Q: What does GFN1-xTB (tight binding) give for ordered AlAs$_{0.75}$Sb$_{0.25}$ [Pmm2, orthorhombic] (under biaxial strain of -0.8% in the (100) plane) (remark: without LO-TO splitting)?
A: The ω$_{max}$(Γ) is 365 1/cm.

Task: estimate the DFT (PBEsol) result for anti-K2NiF4-type Ca$_{4}$Sb$_{2}$O (at the lattice parameters of Ca$_{4}$Bi$_{2}$O) (remark: without LO-TO splitting).
Answer: ω$_{max}$(Γ) 313 1/cm

Q: What does TPSS give for Co$_{2}$NiSi$_{6}$ [P-3m1, trigonal]?
A: The density of electronic states g(E) within roughly 0.2 eV on either side of the Fermi level is 0.219 states/eV per atom.

Task: estimate the PET-MAD-S 1.6 (machine-learned potential) result for CuO [P4$_{2}$/mmc, tetragonal] (-1% [110] uniaxial strain).
Answer: lowest optical phonon frequency at Γ (imaginary shown as negative) 170.2 1/cm